At the r2SCAN + T-matrix level, interstitial Fe in alpha-Al2O3 [R-3c] (charge +1, 3 unpaired electrons) (remark: not checked against measurements; the defect's scattering is probably a little low; a charged defect's resonance can depend on the cell's size; leaves out scattering by the defect's spin or reorientation) shows a lowest resonant phonon-scattering frequency, sharp or broad, from the scattering phase shifts of 4.3 THz.
According to harmonic transition-state theory on optB88-vdW//rev-vdW-DF2, the reaction Rh(CH2CHCHCH2)* + O* → Rh(CH2CHCHCH)* + OH* on Rh(100) (remark: the same calculation in rev-vdW-DF2 missed its lab check on barriers) has a base-10 logarithm of the per-site forward rate constant in s⁻¹ at 200 °C and unit coverages of -0.3, a base-10 logarithm of the per-site forward rate constant in s⁻¹ at 300 °C and unit coverages of 1.9, a base-10 logarithm of the per-site forward rate constant in s⁻¹ at 400 °C and unit coverages of 3.5 and a log10(k_rev/s⁻¹) at 300 °C, per site at unit coverages of 1.7.
At the r2SCAN+rVV10 level, diamond(111), with one H on each top C atom, after adsorbing 6.8 HF per nm² (0.88 nm² surface cell) (remark: a rebuilt layer, which a real surface needn't reach; this method missed its lab check on level shifts) shows a valence band maximum of the slab's upper half relative to vacuum of -4.79 eV and a local LUMO energy in the slab's upper half (vacuum level as zero) of -1.04 eV.
At the transition-state theory on HSE06-D3(BJ)//r2SCAN+rVV10 with a ωB97M-V cluster correction level, the reaction O-H* + SiH3Cl → O-SiH3* + HCl (first ligand exchange) on amorphous SiO₂ with a surface OH density of 4.1 nm⁻² (1.45 nm² supercell) (remark: r2SCAN+rVV10 missed its lab check on barriers; one patch of a glass that a learned potential made) shows a decadic logarithm of the unimolecular rate constant (s⁻¹) for reaction of the adsorbed complex at 300 °C of 1.4 and a decadic logarithm of the unimolecular rate constant (s⁻¹) for reaction of the adsorbed complex at 400 °C of 2.8.
At the rev-vdW-DF2 level, the elementary step AlH(CH₃)₂I* → AlH(CH₃)I* + CH₃* over Al/Cu-terminated CuAl₂(101) (θ phase) (remark: this method missed its lab check; a bond is so stretched that an adsorbate may be little more than its pieces; the surface itself rearranges; the barrier may be far too high, as the path may not begin at the reactant's lowest pose) shows an E_a from the adsorbed reactant of 0.85 eV.
At the r2SCAN+rVV10 level, the reaction Hf* + F* + Zn(C2H5)2(g) → Hf(C2H5)* + ZnF(C2H5)(g) at a top Hf atom (originally bonded to 6 F; already out on the surface, 6.3 Å from its lattice site) on fluorine-terminated m-HfO₂(1̄11) with a F surface density of 18.3 nm⁻² (rebuilt surface structure, A_cell = 1.31 nm²) (remark: not checked against measurements; the surface has many rebuilt forms, and lower ones may exist; the surface is metastable, as it has a lower form) shows a ligand-uptake reaction energy of 1.09 eV.
At the r2SCAN on r2SCAN+rVV10 geometries level, a polar o-phase (Pca21) Hf₀.₅Zr₀.₅O₂ (100) film with 6 layers of metal ions and vacuum on both sides (polarization along c, layer-ordered Hf/Zr, 1×2 surface cell, clean faces, 1 Be on Hf sites and 1 O vacancy per 51 Å², dopants in the surface cation layer on the side whose vacuum level was lower in the undoped film) (remark: the same calculation in r2SCAN+rVV10 missed its lab check; the doped film is only metastable with the dopants in the middle; includes a rearrangement of a face with the dopants in the middle) shows a segregation energy of Be from the film's middle, negative if favorable of -2.930 eV per Be.
At the DFT (r2SCAN) level, titanium diffusion via vacancies in AlRu [Pm3̄m] (Ti substituting for Ru together with an Ru vacancy as the initial state, whose lowest-energy solute-vacancy complex places Ti on an Al site) shows a QTAIM (Bader) net atomic charge of Ti at the saddle point of 1.32 e, a magnetic moment of Ti at the transition state of 0 Bohr magnetons, a saddle-point relaxation volume of 7.8 Å^3, a shortest Ti–Ru separation in the transition-state geometry of 2.35 Å and a shortest Ti–Al separation in the transition-state geometry of 2.77 Å.
According to LAK ΔSCF on r2SCAN geometries, an O atom (neighbours Ga at 1.82 Å (which has 4 O), In at 2.13 Å (5 O), In at 2.15 Å (6 O); 3.06 Å from the defect) at interstitial H (charge -1; as H on metal; nearest metals In at 1.9 Å, In at 2.0 Å, Ga at 2.7 Å, In at 3.1 Å and Zn at 3.2 Å) in amorphous InGaZnO_x (In/Ga/Zn molar ratio 2/3/1) (remark: not checked against measurements; a learned potential made the glass; usually not the lowest form at this charge; includes a lasting rearrangement of the glass; without the cell's charged background, about 0.2 eV higher per unit of positive charge) has an O 1s BE shift vs. mean O BE of the defect-free film of -0.26 eV.
According to DFT (r2SCAN), BeSe [F4̄3m] (under uniaxial tension along [100], all other stress components relaxed) (remark: on a k-mesh that may miss the band edges) has a calculated band-gap energy at 0% tensile elongation of 3.13 eV, a calculated band-gap energy at 1% tensile elongation of 3.09 eV, a calculated band-gap energy at 2.5% tensile elongation of 3.02 eV, a calculated band-gap energy at 5% tensile elongation of 2.92 eV, a calculated band-gap energy at 7.5% tensile elongation of 2.83 eV and a calculated band-gap energy at 10% tensile elongation of 2.74 eV.
According to r2SCAN+rVV10//rev-vdW-DF2, the NH₂NH adsorbate on Mo(110) precovered with ethylcyclopentadienyl at an areal density of 2.3 nm⁻² (surface cell area 1.75 nm²) (remark: the same calculation in rev-vdW-DF2 missed its lab check on clean surfaces; the clean surface's cell may differ in width) has a change in adsorption energy relative to the clean surface (positive = weaker binding) of 0.71 eV.
At the hybrid DFT (HSE06) level, an Arᵢ center in B-Nb₂O₅ [C2/c] (remark: the guest may have taken a host atom's site) shows a nearest-neighbour distance d_NN of Ar (neighbour: O), charge +3 of 2.58 Å.
According to HSE06-D3(BJ)//r2SCAN+rVV10 with a CCSD(T) cluster correction, the etch step (*N)Si(OH)3 + H2O(g) → *NH + Si(OH)4(g) (H2O breaking the last Si-N back bond; once the site has reacted with 2 H2O; the site also has a dative bond to *NH2) on β-Si3N4(10-10) with 4.5 NH2 and 4.5 NH per nm² (1.32 nm² cell) (remark: r2SCAN+rVV10 missed its lab check on barriers; a barrierless path may exist; a higher saddle may lie on the way; a lower path may exist) has an E_a (from the adsorbed state) of 1.31 eV, a transition-state energy relative to the separated reactants of 0.63 eV, a reverse activation energy relative to the adsorbed products of 2.18 eV and an effective barrier (largest energy rise from an earlier to a later state along the pathway, including desorption) of 1.41 eV.
At the r2SCAN+rVV10 level, the reaction B-N + HCl → B-Cl + H-N of one molecule with one B-N bond in threefold-coordinated (sp²) amorphous BN (attack on the B of an BN3 unit at one 1.45 Å bond chosen for a low saddle point, leaving N shared by 3 B at 112° and 115° to that bond) (remark: this method missed its lab check on reaction energies; the glass is a bond-switching model; the molecule falls apart with next to no barrier; the attacked bond doesn't fully break) shows a Gibbs free energy of reaction at 25 °C with each gas at 1 bar of -0.40 eV, a Gibbs free energy of reaction at 400 °C with each gas at 1 bar of 0.21 eV and a Gibbs free energy of reaction at 900 °C with each gas at 1 bar of 1.00 eV.
According to DFT (r2SCAN), an O atom (bonded to 1 Ga and 3 Zn; 2.41 Å from the defect) at an O vacancy (charge 0; the missing O was bonded to 2 In and 2 Zn; nearest metals In at 1.5 Å, Zn at 1.8 Å, Zn at 2.2 Å, Ga at 3.0 Å and In at 3.1 Å) in amorphous InGaZnO_x (In/Ga/Zn molar ratio 1/1/4) (remark: such values missed their lab check; a learned potential made the glass) has an oxygen-17 quadrupolar coupling C_Q of 3.64 MHz and an EFG tensor asymmetry of 0.58.
According to B3LYP-D4/C-PCM, the second transition state for cleavage of the Si-N bond in the silicon nitride cluster model Si(NH₂)₃-NH₂ by aqueous OH⁻ (2 further explicit waters, etchant at 1 mol/L, associative path; at this point: H transfer) has a Si–N(leaving group) distance of 1.928 Å and an imaginary-mode frequency ν_i (magnitude) of 891 cm^-1.
According to PBEsol on HSE06 geometries, C(O)-Cuᵢ in monoclinic HfO₂ [P2₁/c] (charge 0, spin 1/2, on the O site with 4 Hf at a mean 2.20 Å, about C1 symmetry, nucleus: Hf with 6 O at 2.04 to 2.31 Å and 1 C at 2.21 Å, 2.21 Å from the atom with the most spin) has a Voronoi spin population of the atom of 0.012 electrons.
At the LC-ωPBE-D3(BJ)/SMD//B3LYP-D4 level, W–O bond cleavage in WO₂(OH)-OWO₂OH (a cluster model of WO₃) by H₃PO₄ in aqueous solution (1 further explicit water, 1 mol/L etchant, metal-first pathway (the new group binds the metal first)) (remark: this method missed its lab check; the metal has fewer neighbors than in many solids, so may react far more easily than its film; the metal may hold too few waters; ωB97M-V's barriers on metals are below measured ones; forms with a further bridge, which can be much lower, were left out) shows an activation free energy at 25 °C (largest rise from the reactants or any earlier minimum) of 38.3 kJ mol⁻¹ and a log₁₀(k_TST/s⁻¹) per bond (25 °C, [etchant] = 1 M) of 6.1.
At the DFT (r2SCAN) level, a Pdᵢ center in IrO₂ [P4₂/mnm] shows a partial charge on palladium from Bader analysis of 0.73 e, an atomic magnetic moment of palladium of 0 Bohr magnetons, a relaxation volume ΔV_rel of 12.7 Å^3, a minimum Pd-O distance of 1.95 Å and a minimum Pd-Ir distance of 2.43 Å.
At the transition-state theory with Eckart tunneling on r2SCAN-D4//ωB97X-D3(BJ) level, SiHI₂OH + H₂O → SiI₂(OH)₂ + H₂ (gas-phase protonolysis) (remark: the same calculation in ωB97M-V missed its lab check on rates) shows a log₁₀ of the rate coefficient in cm³ molecule⁻¹ s⁻¹ at 100 °C in the high-pressure limit of -29.8, a log₁₀ of the rate coefficient in cm³ molecule⁻¹ s⁻¹ at 200 °C in the high-pressure limit of -26.6, a log₁₀ of the rate coefficient in cm³ molecule⁻¹ s⁻¹ at 300 °C in the high-pressure limit of -24.4 and a log₁₀ of the rate coefficient in cm³ molecule⁻¹ s⁻¹ at 400 °C in the high-pressure limit of -22.8.
According to DFT (r2SCAN), Si on Al's site next to Y on Al's site in wurtzite AlN [P63mc] (in its lowest form at each charge) (remark: not checked against measurements) has a (0/1−) level relative to the valence band maximum of 4.85 eV, a dε(0/-1)/dP, referenced to the VBM of 21 meV/GPa and a rate of change with pressure of E_C − E_T for the (0/-1) level of 21 meV/GPa.
At the PBEsol on HSE06 geometries level, Ga(Zn)-Li(Zn) in ZnGaInO₄ [P2/m] (Ga and Zn ordered in rows, charge +1, spin 1/2, about C1 symmetry, nucleus: O with 1 Ga at 1.92 Å, 1 Li at 2.01 Å and 1 Zn at 2.04 Å, with the most spin) shows a Fermi contact hyperfine coupling a_iso of ¹⁷O of -22.3 MHz, an anisotropic ¹⁷O hyperfine coupling constant b (A∥ = a + 2b) of -78.4 MHz, a ¹⁷O quadrupolar coupling constant C_Q of -6.92 MHz and a Voronoi spin population of the atom of 0.528 electrons.
At the r2SCAN-D4/SMD//B3LYP-D4 with no outer waters level, the aqueous conversion of [Cd(C6H6O7)(H2O)3] (distorted octahedral, singlet, ligand bound by 1 alcohol OH and 2 carboxyl O, protonated at carboxyl O and coordinated alcohol O) to [Cd(C6H6O7)(H2O)4] (octahedral, singlet, ligand bound by 2 carboxyl O, protonated at alcohol O and carboxyl O) (balanced by liquid water; ligand, in any protonation state: citrate) (remark: not checked against measurements) shows a Gibbs energy change under standard-state conditions at 25 °C of 11.3 kJ mol⁻¹.
At the DD-r2SCAN level, Mn on Ga's site next to Si on Ga's site in wurtzite GaN [P63mc] (in its lowest form at each charge) (remark: not checked against measurements) shows a lowest of the three principal elastic dipole components, charge +1, Fermi level pinned to the VBM (positive = lattice dilation) of -9.8 eV, a middle principal elastic dipole moment at charge +1, Fermi level at VBM (sign convention: positive expands the crystal) of -2.8 eV and a largest elastic dipole eigenvalue at charge +1, Fermi energy at the valence-band maximum (positive if the lattice expands) of -0.7 eV.